[r2SCAN+rVV10] Ag3SiSe4 [I-42m]: real permittivity ε′ at 633 nm = 4.0, imaginary part of the dielectric function at 633 nm = 0.88
[r²SCAN] Ta2WRh9 [P4/mmm]: real permittivity ε′ at 633 nm = 13, imaginary part of the dielectric function at 633 nm = 44
[r²SCAN] SrLa4In5 [P4/mmm]: real permittivity ε′ at 633 nm = -4.9, imaginary part of the dielectric function at 633 nm = 22
[r²SCAN] YRhB4 [I4/mmm]: real permittivity ε′ at 633 nm = 6.2, imaginary part of the dielectric function at 633 nm = 20
[r²SCAN] Sc2Zn2Al [P4/mbm]: real permittivity ε′ at 633 nm = -4.8, imaginary part of the dielectric function at 633 nm = 18
[r²SCAN] La8Si5Sb [I-4]: real permittivity ε′ at 633 nm = 5.6, imaginary part of the dielectric function at 633 nm = 14
[r²SCAN] LaMg5Zn2 [Immm]: real permittivity ε′ at 633 nm = -15, imaginary part of the dielectric function at 633 nm = 21
[r²SCAN] Rh3SbTe [Pmc2_1]: real permittivity ε′ at 633 nm = 2.5, imaginary part of the dielectric function at 633 nm = 25